{"formula": "silicon nitride wet-etch step in which aqueous H3O⁺ breaks the Si-N bond of the model cluster Si(OH)3-NHSiH3 by acid hydrolysis", "case": "no extra explicit H2O, [etchant] = 1 M, associative mechanism", "xc": "ωB97M-V/SMD//B3LYP-D4", "remark": "this method missed its lab check; the change with temperature is unreliable; with so few waters the barrier may be far off; ωB97M-V's Si-N barriers are far below those from measured etch rates", "Gibbs energy of activation at 80 °C taken as the largest increase from the reactants or any preceding minimum [kJ mol⁻¹]": 53.4, "log10 of the per-bond transition state theory rate in s⁻¹ at 80 °C in 1 M etchant": 5.0, "Gibbs energy of activation at 160 °C taken as the largest increase from the reactants or any preceding minimum [kJ mol⁻¹]": 54.1, "log10 of the per-bond transition state theory rate in s⁻¹ at 160 °C in 1 M etchant": 6.4}
{"formula": "gas-phase protolysis Pt(MeCp)(CH3)Cl2 + HCl → Pt(MeCp)Cl3 + CH4", "xc": "ωB97M-V//ωB97X-D3(BJ)", "remark": "this method missed its lab check on transition metals' reaction enthalpies", "reaction enthalpy ΔHr (298 K) [kJ mol⁻¹]": -17.4, "ΔGr at 1 bar and 100 °C [kJ mol⁻¹]": -14.5, "ΔGr at 1 bar and 200 °C [kJ mol⁻¹]": -13.5, "ΔGr at 1 bar and 300 °C [kJ mol⁻¹]": -12.3, "ΔGr at 1 bar and 400 °C [kJ mol⁻¹]": -10.9}
{"formula": "tetragonal tantalum nitride Ta4N5", "sg": "I4/m, no. 87", "case": "Hf_{i} diffusion", "xc": "RPBE on r2SCAN geometries", "remark": "not checked against measurements", "activation energy for migration in the [001] direction [eV]": 5.19, "upper bound on the barrier to 3D long-range migration, Em [eV]": 5.24, "transition-state solution energy of Hf, highest saddle, vs. elemental bulk Hf [eV]": 4.81}
{"formula": "bare CoSi2(111), ending in a Si-Co-Si trilayer", "case": "ordered monolayer of the phosphonic acid C18H39O3P (R-PO(OH)2 → RPO3H* + ½ H2, R = octadecyl)", "xc": "BEEF-vdW on rev-vdW-DF2 geometries", "remark": "not checked against measurements; a small difference, which magnifies errors; at one density or more, a proton has passed between the heads, so the equation gives their average form; at one density or more, includes a rearrangement of the surface", "reaction energy per additional molecule as coverage goes from 3.28 to 4.10 nm⁻² (negative if favourable) [eV]": -3.1}
{"formula": "orthorhombic IrSi (iridium monosilicide)", "sg": "Pnma, no. 62", "case": "P_{i} diffusion, P sits on an Si site and kicks that Si out at equilibrium, highest saddle for migration in the (001) plane, coordination 1 Si, 4 Ir, off-site Si host atoms", "xc": "r²SCAN", "remark": "rough, from a coarse k-mesh", "relaxation volume ΔV_rel [Å^3]": 19.3}
{"formula": "cyclo-CH2CH2CH2CHCH adsorbed on Rh(100)", "xc": "RPBE//rev-vdW-DF2", "remark": "the same calculation in rev-vdW-DF2 missed its lab check", "adsorption energy E_ads (negative = bound) [eV]": -0.25, "formation energy relative to CH4(g) and H2(g) [eV]": 5.12}
{"formula": "amorphous multicomponent oxide with In, Ga and Zn cations in a mole ratio of 5:1:3", "case": "O atom (bonded to 2 In and 2 Zn; 3.77 Å from the defect) at an O vacancy (charge +2; the missing O was bonded to 1 In and 3 Zn; nearest metals Zn at 2.2 Å, In at 2.2 Å, Zn at 2.3 Å, Zn at 2.3 Å and In at 2.8 Å)", "xc": "HSE06 on r2SCAN geometries", "remark": "such values missed their lab check; a learned potential made the glass; the sign means little, as η is near 1", "nuclear quadrupole coupling constant C_Q of ¹⁷O [MHz]": 1.80}
{"formula": "aqueous conversion of [Zr(C4H2O4)(OH)2(H2O)2] (distorted octahedral, singlet, ligand bound by 2 carboxyl O) to [Zr(C4H2O4)(OH)2(H2O)3] (capped trigonal prismatic, singlet, ligand bound by 2 carboxyl O)", "case": "balanced by liquid water; ligand, in any protonation state: maleate", "xc": "LC-ωPBE-D3(BJ)/SMD//B3LYP-D4 with no outer waters", "remark": "not checked against measurements", "ΔG⦵ at 25 °C [kJ mol⁻¹]": 23.9}
{"formula": "clean RuAl(110)", "case": "ordered monolayer of the carboxylic acid C19H38O2 (R-COOH → RCOO* + ½ H2, R = octadecyl)", "xc": "optB88-vdW on rev-vdW-DF2 geometries", "remark": "not checked against measurements; r2SCAN+rVV10's magnetism here may be an artefact; a small difference, which magnifies errors", "reaction energy per additional molecule as coverage goes from 3.19 to 3.99 nm⁻² (negative if favourable) [eV]": -4.1, "reaction energy per additional molecule as coverage goes from 3.99 to 5.32 nm⁻² (negative if favourable) [eV]": -3.7}
{"formula": "Au atom dissolved interstitially in amorphous HfSiO4", "case": "charge state +3, ground-state site in each structural model, averaged over models", "xc": "r²SCAN", "remark": "this method missed its lab check; a learned potential made the glass", "distance from Au to its nearest neighbor [Å]": 1.97}
{"formula": "amorphous In-Ga mixed oxide with a molar In-to-Ga ratio of 3:1", "case": "O atom (bonded to 3 In and 1 Ga; 3.00 Å from the defect) at an O vacancy (charge +2; the missing O was bonded to 2 In and 1 Ga; nearest metals Ga at 2.0 Å, In at 2.5 Å, In at 3.0 Å, In at 3.2 Å and Ga at 3.4 Å)", "xc": "LAK on r2SCAN geometries", "remark": "such values missed their lab check; a learned potential made the glass; includes a lasting rearrangement of the glass", "nuclear quadrupole coupling constant C_Q of ¹⁷O [MHz]": 2.25}
{"formula": "zircon (ZrSiO4)", "case": "V_{Si}, total spin moment of 1 μB in the -3 charge state and 0 μB in the -4 charge state", "xc": "r²SCAN", "remark": "one charge is never the lowest (negative U); other motions may carry the capture; the carrier moves to other atoms on the way, and a lower barrier may exist; such barriers missed their lab check, and real ones can be far lower", "Marcus-theory energy barrier to hole capture, initial charge -4 [eV]": 0.11}
{"formula": "Ga3AlP4", "sg": "P-43m", "case": "Fe on Al's site, an ordered alloy", "xc": "r²SCAN", "no. of unpaired electrons for defect charge 0": 5, "no. of unpaired electrons for defect charge -1": 4, "no. of unpaired electrons for defect charge -2": 3, "Fe site-projected magnetic moment inside the PAW augmentation sphere, defect charge 0 [μB]": 3.59, "Fe site-projected magnetic moment inside the PAW augmentation sphere, defect charge -1 [μB]": 3.21, "Fe site-projected magnetic moment inside the PAW augmentation sphere, defect charge -2 [μB]": 2.53}
{"formula": "wurtzite aluminum nitride", "sg": "P63mc, no. 186", "case": "H_{i}-Zr_{Al}, charge 0, atom: N with 3 Al at 1.86 to 1.91 Å and 1 Zr at 2.05 Å, 2.1 Å from the defect", "xc": "PBEsol ΔSCF on r2SCAN geometries", "remark": "such values missed their lab check", "N 1s BE shift vs. pristine crystal [eV]": -0.22}
{"formula": "germanium-I", "case": "Os_{Ge}, most stable configuration of each charge state", "xc": "HSE", "relaxation volume ΔV_rel of the 0 charge state [Å^3]": -3.7, "rate of change of formation energy with (001) in-plane biaxial tensile strain at charge 0 [meV/%]": 22, "dE_f/dε (uniaxial stress ∥ [110], tensile ε > 0, q = 0) [meV/%]": 11}
{"formula": "amorphous GeS2", "case": "reaction S-S + HBr → S-Br + H-S of one molecule with one S-S bond, at one 2.05 Å bond picked for a low transition state, with the attacked S bonded to 1 S and 1 Ge, and the leaving S to 1 S and 1 Ge at an angle of 101° to the bond", "xc": "r2SCAN on r2SCAN+rVV10 geometries", "remark": "the same calculation in r2SCAN+rVV10 missed its lab check on reaction energies; a learned potential made the glass", "net reaction energy E_rxn (reference: molecule in vacuum and empty glass matrix, negative values favorable) [eV]": 0.05}